At the r²SCAN-L level, NbW₃Mo₂C₃ in P3m1, no. 156 (remark: doubtful: it includes the strain energy of another functional's geometry) shows a ΔEf of -0.12 eV per atom.

At the PET-MAD-S 1.6 (machine-learned potential) level, Tl₂GeS in I-42d, no. 122 shows a ΔEf of 0.03 eV per atom.

According to AM05, Sc5SbP4 in Immm (remark: doubtful: it includes the strain energy of another functional's geometry) has a ΔEf of -1.34 eV per atom.

At the HSE level, YSc₂Al₆ in P6/mmm, no. 191 shows a ΔEf of -0.52 eV per atom.

According to r²SCAN, Sr₃Sb₂O₈ in R-3m, no. 166 has a ΔEf of -2.31 eV per atom.

According to GGA-PBEsol, Pt₂SSe in P-4m2, no. 115 has a ΔEf of -0.34 eV per atom.

At the r²SCAN+rVV10 level, Al₃BAs₄ in R3m, no. 160 shows a ΔEf of -0.31 eV per atom.

At the MACE-MPA-0 (machine-learned potential) level, InGaAs₂O₈ in P-1, no. 2 shows a ΔEf of -1.51 eV per atom.

At the r²SCAN+D3(BJ)-ATM level, Na₂Hf₂O₅ in C2/m, no. 12 (remark: doubtful: it includes the strain energy of another functional's geometry) shows a ΔEf of -2.99 eV per atom.

At the RPA@r²SCAN level, HfZr₂Ni in P4/mmm, no. 123 shows a ΔEf of -0.17 eV per atom.

At the r²SCAN level, MgCd₂Hg₃Te₆ in P3m1, no. 156 shows a ΔEf of -0.46 eV per atom.

At the optPBE-vdW level, Ca₆PtAg in Amm2, no. 38 shows a ΔEf of -0.44 eV per atom.

At the MACE-MPA-0 (machine-learned potential) level, In₄Se₃S₂ in C2/m, no. 12 shows a ΔEf of -0.49 eV per atom.

At the r²SCAN+SOC level, W2TaVC4 in R-3m shows a ΔEf of -0.20 eV per atom.

According to r²SCAN, Ba4Te3O in Pm-3m has a ΔEf of -1.96 eV per atom.

At the SevenNet-l3i5 (machine-learned potential) level, Ba₂NiSi₃ in Pmm2, no. 25 shows a ΔEf of -0.43 eV per atom.